Computed values

The etch step (*Si)(*SiH)2SiF + HCl(g) → (*SiH)2SiClF + *SiH (HCl breaking the Si-Si back bond) on H-Si(110) surface with each top Si atom singly terminated (computational cell spanning 1.25 nm² in the surface plane) was studied in HSE06-D3(BJ)//r2SCAN+rVV10 with a CCSD(T) cluster correction (remark: not checked against measurements), where its ΔE_ads prior to reaction (< 0 when bound) equals -0.23 eV and its product energy minus the sum of the isolated reactant energies equals -0.58 eV.

Within r2SCAN+rVV10, the reaction O-WF5* + H2O → O-WF4(OH)* + HF (co-reactant's ligand exchange; following O-H* + WF6 → O-WF5* + HF; the grafted W is bonded to one O of the surface) on low-cristobalite SiO2(101) with 4.9 single silanol groups per square nanometre (cell cross-section 1.63 nm² parallel to the surface) (remark: not checked against measurements) is found to have an adsorption energy of the reactant before it reacts (negative values mean binding) of -0.74 eV, an E(separated products) − E(separated reactants) of 0.11 eV, a ΔE_rxn from the separated reactants to the separated products, at the most favourable site found of -0.03 eV, a reaction energy from separated reactants to adsorbed products, before desorption of 0.01 eV and a desorption energy of the gas-phase product of 0.10 eV.